Computed values

formula & system & functional & remark & shortest Si-Cu distance from the solute [Å] & shortest Si-Ti distance from the solute [Å] & Bader charge of the Si solute [e] & Voronoi volume of the Si solute [Å³] \\
\hline
Si at the coincidence interface of Cu(001) with TiN(001) & most stable site, one solute atom per 0.83 nm², matched at 13:9 surface cells, rotated by 33.7°, TiN strained by 1.5% and 1.5% & r²SCAN & an idealized interface, with no sites tried inside the TiN & 2.28 & 2.72 & -0.08 & 11.4 \\